First-principles data

At the r²SCAN+rVV10 level, C₆H₄BO₂Cl [No. 15] shows a hole mass (along c) of 1.1 m_e, a hole mass (along b) of 12 m_e and a hole mass (normal to the bc plane) of 32 m_e.
According to r²SCAN+rVV10, Ga2SnCl8 [C2/m] has a hole mass (at 10° from [101]) of 2.8 m_e, a hole mass (at 24° from [10−1]) of 3.3 m_e and a hole mass (along b) of 9.9 m_e.
At the r²SCAN level, Y₆AgGe₂S₁₄ [No. 1] shows a hole mass (at 19° from the normal to the ab plane) of 2.4 m_e, a hole mass (at 10° from [1−10]) of 4.3 m_e and a hole mass (at 30° from the normal to the bc plane) of 21 m_e.
At the r²SCAN+U level, YWO₄ [No. 65] shows a hole mass (along c) of 0.50 m_e and a hole mass (along b) of 7.2 m_e.
According to r²SCAN+U+rVV10, TiBr₂ [No. 186] has a hole mass (in the ab plane) of 5.1 m_e.
According to r²SCAN+rVV10, Fr₂RbNbTe₄ [No. 121] has a hole mass (in the ab plane) of 1.1 m_e and a hole mass (along c) of 1.5 m_e.
According to r²SCAN+rVV10, Cs6O2Te [P31m] has a hole mass (in the ab plane) of 11 m_e and a hole mass (along c) of 3.1 m_e.
According to r²SCAN+rVV10, InOBr [No. 59] has a hole mass (along a) of 0.58 m_e, a hole mass (along b) of 1.6 m_e and a hole mass (along c) of 5.1 m_e.
According to r²SCAN+rVV10, GeSb₂Te₄ [No. 160] has a hole mass (in the ab plane) of 0.20 m_e and a hole mass (along c) of 0.38 m_e.
At the r²SCAN level, Ag₃VO₄ [No. 15] shows a hole mass (at 28° from the normal to the ab plane) of 0.74 m_e, a hole mass (along b) of 2.5 m_e and a hole mass (at 28° from a) of 3.0 m_e.
At the r²SCAN level, Ac₆OsO₁₂ [No. 148] shows a hole mass (in the ab plane) of 10 m_e and a hole mass (along c) of 11 m_e.
According to r²SCAN, CuMgP₄O₁₂ [No. 15] has a hole mass (at 4° from c) of 5.6 m_e, a hole mass (along b) of 8.1 m_e and a hole mass (at 4° from the normal to the bc plane) of 47 m_e.
At the r²SCAN level, Ca₂PtSnO₆ [No. 14] shows a hole mass (along b) of 1.7 m_e, a hole mass (at 11° from a) of 1.8 m_e and a hole mass (at 11° from the normal to the ab plane) of 2.1 m_e.
At the r²SCAN+rVV10 level, CaPb2SnBr8 [P2/m] shows a hole mass (along b) of 0.63 m_e, a hole mass (at 15° from [101]) of 0.80 m_e and a hole mass (at 18° from [10−1]) of 2.7 m_e.
According to r²SCAN+U, montroseite VO(OH) has a hole mass (along b) of 2.4 m_e, a hole mass (along c) of 2.5 m_e and a hole mass (along a) of 7.2 m_e.
According to r²SCAN+U, BaMnO₄ [No. 19] has a hole mass (along a) of 4.4 m_e and a hole mass (along b) of 12 m_e.
At the r²SCAN level, AcBiTiO₆ [No. 163] shows a hole mass (in the ab plane) of 7.7 m_e and a hole mass (along c) of 4.2 m_e.
According to r²SCAN+U, CrSnSbO₆ [No. 163] has a hole mass (in the ab plane) of 4.1 m_e and a hole mass (along c) of 3.9 m_e.
At the r²SCAN+rVV10 level, C₁₈H₁₇BrO₂S [No. 2] shows a hole mass (at 12° from [101]) of 9.7 m_e, a hole mass (at 18° from [11−1]) of 22 m_e and a hole mass (at 7° from [1−10]) of 27 m_e.
At the r²SCAN+rVV10 level, SrCuPuSe₃ [No. 63] shows a hole mass (along c) of 0.51 m_e, a hole mass (along a) of 1.0 m_e and a hole mass (along b) of 4.2 m_e.
According to r²SCAN+rVV10, C₈H₁₀CuN₈O₆ [No. 2] has a hole mass (at 14° from [01−1]) of 26 m_e and a hole mass (at 22° from a) of 42 m_e.
At the r²SCAN level, Ba4ZrOs3O12 [R-3m] shows a hole mass (in the ab plane) of 4.8 m_e and a hole mass (along c) of 3.7 m_e.
At the r²SCAN level, SnGe₄O₉ [No. 5] shows a hole mass (at 5° from the normal to the bc plane) of 2.0 m_e, a hole mass (along b) of 5.5 m_e and a hole mass (at 5° from c) of 11 m_e.
According to r²SCAN+U, BaV(BO3)2 [R-3] has a hole mass (in the ab plane) of 2.4 m_e.